polar orthorhombic (Pca21) HfO2 with Gd on 6.25% of the cation sites and F on 3.12% of the anion sites, stress-free, one quasi-random Hf30Gd2O62F2 cell by r2SCAN+rVV10 (remark: not checked against measurements) => direction-averaged optical permittivity 4.64
Ge4Se3S (P-1), As on Ge's site, an ordered alloy, on the 2i site with 1 S + 2 Se neighbours at a mean 2.53 Å, with the pure elements as reservoirs by rev-vdW-DF2 with HSE06 band edges (remark: not checked against measurements) => formation energy with the Fermi level at midgap 0.91 eV, equilibrium charge state for a mid-gap Fermi level 1 e
Ru/Rh(111) (single adatom, 3% biaxial compression) by PBEsol => d(ad–Rh), shortest, most stable site 2.40 Å, height above the topmost atom of the clean surface at the most stable adsorption site 1.88 Å, QTAIM (Bader) charge at the minimum-energy site 0.21 e, magnitude of the adatom's Hirshfeld magnetic moment (spin only) at the lowest-energy site 1.63 Bohr magnetons, E_hcp − E_fcc 0.001 eV
gas-phase dissociative electron attachment e⁻ + Rh(hfac)(CO) → Rh(hfac)⁻ + CO, hfac: hexafluoroacetylacetonato by PBE0-D3(BJ)//ωB97X-D3(BJ) (remark: not checked against measurements) => thermodynamic threshold (T = 0 K) 0.50 eV
orthorhombic Mg2PdSr (Cmcm), structure optimized with r2SCAN, axes chosen so that b > c > a by r2SCAN => resistivity–mean free path product for transport along a, constant-λ approximation 15.1 ×10⁻¹⁶ Ω m², (ρ₀λ)_b, constant mean free path 25.6 ×10⁻¹⁶ Ω m², (ρ₀λ)_c, constant mean free path 11.7 ×10⁻¹⁶ Ω m², ρ·λ (constant-MFP model, with ρ taken as 3/Tr σ) 15.7 ×10⁻¹⁶ Ω m²
tetragonal rutile stannic oxide, Sc atom occupying a Sn lattice site by DD-RSH-CAM (remark: a lower state may be missing; this method missed its lab check on levels) => photoluminescence linewidth at 300 K for recombination of a conduction-band electron with the defect in charge state 0 0.72 eV
Cl/InP(110) with 4.1 Cl atoms nm⁻² adsorbed on the originally clean surface, removal of one surface atom as InCl(g), in-plane supercell area: 1.47 nm2 by HSE06//r2SCAN+rVV10 (remark: not checked against measurements; a rebuilt layer, which a real surface needn't reach; an upper bound) => E_removal (easiest site found, any ligands from the surface) 2.21 eV
gaseous GaMe2(OiPr), name: isopropoxodimethylgallium by r2SCAN-D4//ωB97X-D3(BJ) (remark: not checked against measurements) => vertical IP 8.97 eV, ionization energy (adiabatic) 8.35 eV, electron affinity (adiabatic) 0.16 eV, vertical photodetachment energy of the anion 1.05 eV
Ru(10-15) slab with adsorbed cyclo[C(CH(CH)(CH2))CCHC(CH3)(O)CCH] by rev-vdW-DF2 => net adsorbate charge (Bader partitioning of the electron density) -1.75 e, Δφ on adsorption at 1.69 nm² per adsorbate -0.43 eV, ω_max of the adsorbate (harmonic) 3016 cm^-1
quartz (silicon dioxide) (P3_221), complex of an As atom occupying a Si lattice site and H at an interstitial site, charge +1, spin 1/2, about C1 symmetry, nucleus: O with 1 Si at 1.66 Å and 1 As at 1.71 Å, 1.71 Å from the atom with the most spin by DD-PBE0 on HSE06 geometries (remark: this charge is never the stable one) => Fermi contact hyperfine coupling a_iso of ¹⁷O -40.4 MHz, oxygen-17 anisotropic hyperfine constant b, defined by A∥ = a + 2b -20.2 MHz, ¹⁷O CQ -8.32 MHz, net unpaired spin inside the atomic Voronoi polyhedron 0.103 electrons
pristine Ir(111), C atom (bonded to F, and to 3 Ir of the surface) of intact adsorbed CF, surface concentration Γ = 0.98 nm⁻² by PBEsol ΔSCF on r2SCAN+rVV10 geometries (remark: its lab check passed, but had no case like this) => EB(C 1s) (EF = 0, calibrated to one experimental line) 285.87 eV
the gas-phase dissociative electron attachment e⁻ + MoO2Cl(NH2) → MoOCl(NH2) + O⁻ by ωB97M-V//ωB97X-D3(BJ) (remark: not checked against measurements; unsure, as CCSD(T) disagrees; a ground state's spin is unsure) => thermodynamic threshold (T = 0 K) 4.70 eV